According to r2SCAN+rVV10, the reaction C4H9S* + H* → BuSH at a full inhibitor layer of butanethiol (bound by BuSH + OH* → C4H9S* + H2O; 3.8 per nm²) on m-HfO2(-111) with surface hydroxyls present as bridging OH (2.3 nm⁻²) and terminal OH (2.3 nm⁻²) (A = 1.31 nm² per cell) (remark: this method missed its lab check on layers' densities and losses) has a reaction energy (to the adsorbed products) of 0.66 eV, a reaction energy (to the separated products) of 1.94 eV and a desorption energy of the gaseous product of 1.29 eV.